Simulation summary

formula & space group & theory & remark & result \\
\hline
Li$_2$Ag$_3$PuO$_6$ & C2/m, #12 & DFT (r2SCAN) & - & C11 103 GPa; C12 41.0 GPa; C13 39.7 GPa; C22 105 GPa; C23 38.3 GPa; C33 323 GPa \\
Y6PdAs2Se3 & C2/m & DFT (r2SCAN) & - & C44 68.6 GPa; C55 33.4 GPa; C66 33.8 GPa; C15 11.2 GPa; C25 -7.3 GPa; C35 -7.2 GPa \\
La2Ni3PdGa2 & P3m1 & DFT (r2SCAN) & - & C11 161 GPa; C12 74.3 GPa; C13 59.7 GPa; C33 115 GPa; C44 22.5 GPa; C14 3.3 GPa \\
SrPdRhO6 & P312 & DFT (r2SCAN) & - & C11 194 GPa; C12 104 GPa; C13 67.3 GPa; C33 106 GPa; C44 41.3 GPa; C15 -13.2 GPa \\
Fe5Co3 & P4/mmm & DFT (r2SCAN) & - & C11 304 GPa; C12 140 GPa; C13 150 GPa; C33 326 GPa; C44 144 GPa; C66 133 GPa \\
CuMnAsO$_6$ & P$\bar{3}$1c, #163 & r²SCAN+U & - & C11 356 GPa; C12 139 GPa; C13 94.7 GPa; C33 252 GPa; C44 74.5 GPa; C15 -22.4 GPa \\
C11H18CdO10 & P-1 & r²SCAN+rVV10 & - & C44 8.8 GPa; C55 15.0 GPa; C66 7.3 GPa; C14 -4.0 GPa; C15 -4.7 GPa; C16 1.2 GPa \\
SnTeSe$_4$ & P2/m, #10 & r²SCAN+rVV10 & - & C46 -3.4 GPa \\
Gd$_3$NbO$_7$ & Cmcm, #63 & DFT (r2SCAN) & - & C11 289 GPa; C12 95.4 GPa; C13 124 GPa; C22 206 GPa; C23 63.9 GPa; C33 290 GPa \\
NbPd$_9$Sn$_2$ & P4/mmm, #123 & DFT (r2SCAN) & - & C11 254 GPa; C12 146 GPa; C13 141 GPa; C33 243 GPa; C44 77.5 GPa; C66 88.2 GPa \\
C$_6$H$_{14}$Cl$_4$N$_4$ & Pnnm, #58 & r²SCAN+rVV10 & - & C44 13.3 GPa; C55 2.6 GPa; C66 15.5 GPa \\
Cs$_3$FeO$_3$ & P2$_1$/c, #14 & r²SCAN+U & - & C44 15.4 GPa; C55 10.4 GPa; C66 10.3 GPa; C15 5.7 GPa; C25 0.0 GPa; C35 7.3 GPa \\
MgMnTeO$_6$ & P$\bar{3}$1c, #163 & r²SCAN+U & - & C11 323 GPa; C12 118 GPa; C13 63.9 GPa; C33 168 GPa; C44 59.0 GPa; C15 -7.6 GPa \\
CuSeS & Pmn2$_1$, #31 & DFT (r2SCAN) & - & C11 110 GPa; C12 59.3 GPa; C13 51.6 GPa; C22 94.4 GPa; C23 71.4 GPa; C33 145 GPa \\
ZrAl$_5$ & Cmmm, #65 & DFT (r2SCAN) & elastically unstable & C44 23.6 GPa; C55 76.2 GPa; C66 -8.5 GPa \\
Ta5VPt2 & P-4m2 & DFT (r2SCAN) & - & C11 463 GPa; C12 125 GPa; C13 119 GPa; C33 450 GPa; C44 91.0 GPa; C66 82.8 GPa \\
TiIr$_2$Pd & P4/mmm, #123 & DFT (r2SCAN) & - & C11 447 GPa; C12 180 GPa; C13 212 GPa; C33 409 GPa; C44 202 GPa; C66 196 GPa \\
Ba$_2$CoF$_6$ & P$\bar{1}$, #2 & r²SCAN+U & - & C24 -0.5 GPa; C25 0.0 GPa; C26 0.0 GPa; C34 -0.3 GPa; C35 0.3 GPa; C36 -0.7 GPa \\
Ba$_3$WO$_5$Cl$_2$ & Cmcm, #63 & DFT (r2SCAN) & - & C44 6.1 GPa; C55 19.8 GPa; C66 16.1 GPa \\
Cs$_5$RbI$_6$ & C2/m, #12 & r²SCAN+rVV10 & - & C11 17.9 GPa; C12 6.1 GPa; C13 10.1 GPa; C22 17.8 GPa; C23 10.1 GPa; C33 13.8 GPa \\
TlBr$_3$ & C2/m, #12 & r²SCAN+rVV10 & - & C44 5.9 GPa; C55 5.9 GPa; C66 7.8 GPa; C15 1.4 GPa; C25 -2.1 GPa; C35 -0.3 GPa \\
MgGa2TeSe3 & P1 & r²SCAN+rVV10 & - & C11 54.4 GPa; C12 24.8 GPa; C13 33.2 GPa; C22 54.8 GPa; C23 32.7 GPa; C33 54.1 GPa \\
Hf$_2$ZrNi$_2$Pd$_2$Sb$_4$ & Pm, #6 & DFT (r2SCAN) & - & C44 46.8 GPa; C55 38.7 GPa; C66 48.0 GPa; C15 0.5 GPa; C25 -10.5 GPa; C35 2.2 GPa \\
MgAl2VO6 & P1 & r²SCAN+U & - & C11 423 GPa; C12 165 GPa; C13 118 GPa; C22 373 GPa; C23 109 GPa; C33 381 GPa \\